DFT results

Formula	Symmetry	Functional	Result
Cu2MnS2Se2Sn	C2, no. 5	r2SCAN meta-GGA	theoretical band-gap energy 0.35 eV
Li3Mn4PaO12	Im-3	r²SCAN+U	absolute value of the nuclear quadrupole coupling constant of manganese 15.8 MHz; highest pure quadrupole resonance frequency of manganese 4.75 MHz; principal component of the electric field gradient at the protactinium site 0.00 ×10²¹ V/m²; principal component of the electric field gradient at the oxygen site 8.48 ×10²¹ V/m²; η of the EFG at O 0.25; absolute value of the nuclear quadrupole coupling constant of oxygen 5.25 MHz